Computed values

Compound & Case & Method & Remark & Result \\
\hline
amorphous In-Ga oxide (In:Ga = 1:5) & Ga atom (bonded to 4 O; 3.90 Å from the defect) at interstitial H (charge -1; as a hydroxyl; nearest metals Ga at 2.6 Å, Ga at 2.6 Å, Ga at 2.7 Å, Ga at 2.8 Å and Ga at 3.0 Å) & r²SCAN & not checked against measurements; a learned potential made the glass; metals trap two of the electrons, and in HSE06 such forms are almost never as stable as charge +1; includes a lasting rearrangement of the glass; without the cell's charged background, about 0.2 eV higher per unit of positive charge; with the core hole its sign may differ & ΔEB(Ga 1s, initial state) with respect to the pristine-film Ga average 0.17 eV; Ga 1s binding energy shift in the initial-state approximation, relative to the same atom without the defect 0.03 eV \\
amorphous indium gallium zinc oxide with an atomic ratio of In:Ga:Zn = 1:4:1 & Ga atom (neighbours O at 1.82, 1.83, 1.85 and 1.86 Å; nearest metal Ga at 3.05 Å), pristine, quenched model 3 & r²SCAN & not checked against measurements; a learned potential made the glass & ΔEB(Ga 1s, initial state) with respect to the pristine-film Ga average -0.11 eV \\
amorphous In-Ga-Zn oxide (In:Ga:Zn = 1:1:2) & Ga atom (bonded to 4 O; 3.91 Å from the defect) at an O vacancy with one H 2.1 Å away (charge -1; as H on metal; the missing O was bonded to 1 Ga and 3 Zn; the metals nearest to the vacant site are Ga at 1.5 Å, Zn at 1.7 Å, Zn at 1.8 Å, Zn at 2.0 Å and Zn at 3.3 Å) & r²SCAN & not checked against measurements; a learned potential made the glass; it may ionize in a larger cell; metals trap two of the electrons, and in HSE06 such forms are almost never as stable as charge +1; without the cell's charged background, about 0.2 eV higher per unit of positive charge; with the core hole its sign may differ & ΔEB(Ga 1s, initial state) with respect to the pristine-film Ga average -0.15 eV; Ga 1s binding energy shift in the initial-state approximation, relative to the same atom without the defect 0.02 eV \\
amorphous In-Ga-Zn oxide (In:Ga:Zn = 1:2:1) & Ga atom (bonded to 5 O; 3.43 Å from the defect) at interstitial H (charge -1; as H on metal; nearest metals Ga at 1.5 Å, Ga at 2.6 Å, Ga at 2.8 Å, Ga at 3.4 Å and Zn at 3.4 Å) & r²SCAN & not checked against measurements; a learned potential made the glass; usually not the lowest form at this charge; includes a lasting rearrangement of the glass; without the cell's charged background, about 0.2 eV higher per unit of positive charge; with the core hole its sign may differ & ΔEB(Ga 1s, initial state) with respect to the pristine-film Ga average -0.24 eV; Ga 1s binding energy shift in the initial-state approximation, relative to the same atom without the defect 0.13 eV \\
amorphous indium gallium zinc oxide with an atomic ratio of In:Ga:Zn = 3:1:2 & Ga atom (bonded to 4 O; 3.42 Å from the defect) at an O vacancy holding one H (charge +1; as H on metal; the missing O was bonded to 1 In and 2 Zn; nearest metals Zn at 1.9 Å, Zn at 2.0 Å, In at 2.1 Å, In at 3.3 Å and Ga at 3.4 Å) & r²SCAN & not checked against measurements; a learned potential made the glass; without the cell's charged background, about 0.2 eV higher per unit of positive charge; with the core hole its sign may differ & ΔEB(Ga 1s, initial state) with respect to the pristine-film Ga average 0.35 eV; Ga 1s binding energy shift in the initial-state approximation, relative to the same atom without the defect 0.07 eV \\
amorphous Ga-Zn oxide (Ga:Zn = 2:1) & Ga atom (bonded to 4 O; 3.33 Å from the defect) at interstitial H (charge -1; as H on metal; nearest metals Ga at 1.5 Å, Ga at 3.3 Å, Zn at 3.3 Å, Ga at 3.3 Å and Ga at 3.4 Å) & r²SCAN & not checked against measurements; a learned potential made the glass; usually not the lowest form at this charge; includes a lasting rearrangement of the glass; without the cell's charged background, about 0.2 eV higher per unit of positive charge; with the core hole its sign may differ & ΔEB(Ga 1s, initial state) with respect to the pristine-film Ga average -0.44 eV; Ga 1s binding energy shift in the initial-state approximation, relative to the same atom without the defect -0.14 eV \\
amorphous ternary oxide containing indium and gallium in a mole ratio of 1 to 2 & Ga atom (bonded to 4 O; 3.84 Å from the defect) at an O vacancy (charge 0; the missing O was bonded to 3 Ga; nearest metals Ga at 1.6 Å, Ga at 1.7 Å, Ga at 2.3 Å, Ga at 2.9 Å and Ga at 3.1 Å) & r²SCAN & not checked against measurements; a learned potential made the glass; with the core hole its sign may differ & ΔEB(Ga 1s, initial state) with respect to the pristine-film Ga average -0.14 eV; Ga 1s binding energy shift in the initial-state approximation, relative to the same atom without the defect 0.12 eV \\
amorphous indium gallium zinc oxide with an atomic ratio of In:Ga:Zn = 4:1:1 & Ga atom (bonded to 4 O; 2.85 Å from the defect) at an O vacancy with one H 4.2 Å away (charge -1; as H on metal; the missing O was bonded to 1 In and 2 Ga; the metals nearest to the vacant site are Zn at 1.7 Å, In at 1.8 Å, In at 2.3 Å, In at 2.4 Å and Ga at 3.5 Å) & r²SCAN & not checked against measurements; a learned potential made the glass; metals trap two of the electrons, and in HSE06 such forms are almost never as stable as charge +1; without the cell's charged background, about 0.2 eV higher per unit of positive charge; with the core hole its sign may differ & ΔEB(Ga 1s, initial state) with respect to the pristine-film Ga average -0.14 eV; Ga 1s binding energy shift in the initial-state approximation, relative to the same atom without the defect -0.20 eV \\
amorphous ternary oxide containing gallium and zinc in a mole ratio of 1 to 2 & Ga atom (bonded to 4 O; 2.67 Å from the defect) at interstitial H (charge -1; as H on metal; nearest metals Zn at 1.6 Å, Zn at 1.7 Å, Ga at 2.7 Å, Zn at 3.0 Å and Ga at 3.5 Å) & r²SCAN & not checked against measurements; a learned potential made the glass; usually not the lowest form at this charge; includes a lasting rearrangement of the glass; without the cell's charged background, about 0.2 eV higher per unit of positive charge; with the core hole its sign may differ & ΔEB(Ga 1s, initial state) with respect to the pristine-film Ga average 0.04 eV; Ga 1s binding energy shift in the initial-state approximation, relative to the same atom without the defect -0.47 eV \\
amorphous ternary oxide containing gallium and zinc in a mole ratio of 5 to 1 & Ga atom (bonded to 4 O; to 5 O without the defect; 2.04 Å from the defect) at an O vacancy holding two H (charge +2; as one H on metal and a hydroxyl; the missing O was bonded to 3 Ga; nearest metals Ga at 1.9 Å, Ga at 2.0 Å, Ga at 2.1 Å, Zn at 3.0 Å and Ga at 3.1 Å) & r²SCAN & not checked against measurements; a learned potential made the glass; without the cell's charged background, about 0.2 eV higher per unit of positive charge; with the core hole its sign may differ & ΔEB(Ga 1s, initial state) with respect to the pristine-film Ga average 0.62 eV; Ga 1s binding energy shift in the initial-state approximation, relative to the same atom without the defect 0.64 eV \\
amorphous indium gallium zinc oxide with an atomic ratio of In:Ga:Zn = 2:3:1 & Ga atom (bonded to 4 O; 2.34 Å from the defect) at interstitial H (charge +1; as a hydroxyl; nearest metals Ga at 2.3 Å, In at 2.6 Å, In at 2.7 Å, In at 2.9 Å and In at 2.9 Å) & r²SCAN & not checked against measurements; a learned potential made the glass; without the cell's charged background, about 0.2 eV higher per unit of positive charge; with the core hole its sign may differ & ΔEB(Ga 1s, initial state) with respect to the pristine-film Ga average -0.10 eV; Ga 1s binding energy shift in the initial-state approximation, relative to the same atom without the defect 0.00 eV \\
amorphous indium gallium zinc oxide with an atomic ratio of In:Ga:Zn = 3:2:1 & Ga atom (bonded to 4 O; 3.46 Å from the defect) at interstitial H (charge -1; as H on metal; nearest metals In at 1.8 Å, Zn at 2.1 Å, Ga at 2.7 Å, Zn at 3.1 Å and Ga at 3.5 Å) & r²SCAN & not checked against measurements; a learned potential made the glass; usually not the lowest form at this charge; without the cell's charged background, about 0.2 eV higher per unit of positive charge; with the core hole its sign may differ & ΔEB(Ga 1s, initial state) with respect to the pristine-film Ga average -0.27 eV; Ga 1s binding energy shift in the initial-state approximation, relative to the same atom without the defect -0.04 eV \\
Ga2O3 (amorphous) & Ga atom (bonded to 4 O; 2.67 Å from the defect) at an O vacancy (charge 0; the missing O was bonded to 2 Ga; nearest metals Ga at 1.4 Å, Ga at 1.6 Å, Ga at 2.7 Å, Ga at 3.6 Å and Ga at 3.6 Å) & r²SCAN & not checked against measurements; a learned potential made the glass; with the core hole its sign may differ & ΔEB(Ga 1s, initial state) with respect to the pristine-film Ga average 0.31 eV; Ga 1s binding energy shift in the initial-state approximation, relative to the same atom without the defect 0.17 eV \\
amorphous InGaZnO4 (cooled at 3 K/ps) & Ga atom (neighbours O at 1.81, 1.84, 1.86 and 1.88 Å; nearest metal Zn at 2.95 Å), defect-free, quenched sample 6 & r²SCAN & not checked against measurements; a learned potential made the glass & ΔEB(Ga 1s, initial state) with respect to the pristine-film Ga average 0.06 eV \\
amorphous ternary oxide containing gallium and zinc in a mole ratio of 1 to 1 & Ga atom (bonded to 4 O; 2.84 Å from the defect) at interstitial H (charge -1; as H on metal; nearest metals Zn at 1.6 Å, Zn at 1.8 Å, Ga at 2.8 Å, Zn at 2.9 Å and Zn at 2.9 Å) & r²SCAN & not checked against measurements; a learned potential made the glass; usually not the lowest form at this charge; without the cell's charged background, about 0.2 eV higher per unit of positive charge; with the core hole its sign may differ & ΔEB(Ga 1s, initial state) with respect to the pristine-film Ga average 0.17 eV; Ga 1s binding energy shift in the initial-state approximation, relative to the same atom without the defect -0.05 eV \\
amorphous indium gallium zinc oxide with an atomic ratio of In:Ga:Zn = 3:1:1 & Ga atom (with a share of the trapped electrons; neighbours O at 1.82, 1.87 and 1.94 Å; nearest metal In at 2.59 Å; 2.11 Å from the defect) at an O vacancy holding one H (charge -1; as H on metal; the missing O was bonded to 2 In, 1 Ga and 1 Zn; nearest metals Zn at 2.0 Å, Ga at 2.1 Å, In at 2.3 Å, In at 2.5 Å and In at 3.2 Å) & r²SCAN & not checked against measurements; a learned potential made the glass; it may ionize in a larger cell; metals trap two of the electrons, and in HSE06 such forms are almost never as stable as charge +1; without the cell's charged background, about 0.2 eV higher per unit of positive charge; with the core hole its sign may differ & ΔEB(Ga 1s, initial state) with respect to the pristine-film Ga average -0.32 eV; Ga 1s binding energy shift in the initial-state approximation, relative to the same atom without the defect -0.06 eV \\